Formula  Symmetry  System  Functional  Result
NbSi2  P6222  Na on Si's site  DFT (r2SCAN)  q_Bader(Na) 0.72 e; local magnetic moment on Na 0 μB; relaxation volume 8.2 Å3; nearest Na–Si separation 2.65 Å; nearest Na–Nb separation 2.73 Å
W2C  P-31m  sodium hopping between interstitial positions  DFT (r2SCAN)  QTAIM charge of Na in the ground-state configuration 0.70 e; μ(Na) in the lowest-energy state 0 μB; relaxation volume in the lowest-energy state 12.8 Å3; minimum Na-C distance in the ground state 2.31 Å; minimum Na-W distance in the ground state 2.43 Å
Nb2N  P-31m  sodium hopping between interstitial positions  DFT (r2SCAN)  net Bader charge of the Na atom in the transition state 0.67 e; Na magnetic moment at the saddle point 0 μB; relaxation volume at the saddle point 14.7 Å3; minimum Na-Nb distance at the transition state 2.19 Å; minimum Na-N distance at the transition state 2.40 Å